Calculated properties

According to LDA, HfRh2Zn (space group P4/mmm) has a formation energy of -0.85 eV/atom.